At the r2SCAN meta-GGA level, the (201) surface of ScRuSi (space group Pnma) shows a surface energy per unit area of 1.84 J/m^2. According to r2SCAN meta-GGA, MoGdSr2O6(010) surface (space group P2_1/c) has a surface energy per unit area of 1.03 J/m^2. According to r2SCAN meta-GGA, Ni3TlS3(10-10) surface (space group P6_3/m) (spin-restricted) has a surface energy per unit area of 0.16 J/m^2. At the r2SCAN meta-GGA level, the (001) surface of Mn11Si8 (space group Pnma) shows a surface energy per unit area of 2.01 J/m^2. According to r2SCAN+rVV10, the (201) surface of KSn3Te4 (space group Cmmm) has a surface energy per unit area of 0.28 J/m^2. According to r2SCAN meta-GGA, Al8In3LuSb12(001) surface (space group P1) has a surface energy per unit area of 0.65 J/m^2. According to r2SCAN meta-GGA, ZrSc3O(010) surface (space group Cm) has a surface energy per unit area of 1.51 J/m^2. At the r2SCAN+rVV10 level, Hg2Sb2O7(210) surface (space group Fd-3m) (remark: may be polar) shows a surface energy per unit area of 1.76 J/m^2.